Simulation summary

We ran DFT-PBEsol on a neutral Te vacancy (V_Te) (site 2 of 5) in Zn8SeTe7 in Cm (32-atom cell, from the pure elements) and found that its formation energy is 3.02 eV.

We ran DFT-r2SCAN on a neutral Au vacancy (V_Au) (next to 4 Mg and 5 Sc) in Au2Sc3Mg in Pmc2_1 (24-atom cell, from the pure elements) and found that its formation energy is 2.65 eV.

When a neutral Pt-on-Cu antisite defect (Pt_Cu) (site 1 of 6) in Cu3Pt2 in Pm (30-atom cell, Cu-rich) is calculated with r2SCAN+SOC (remark: doubtful: it includes the strain energy of another functional's geometry), the formation energy is 0.19 eV.

When a neutral O interstitial in SrScPd2Al in I-4m2 (25-atom cell, from the pure elements) is calculated with MS-B86bl (remark: doubtful: it includes the strain energy of another functional's geometry), the formation energy is -3.25 eV.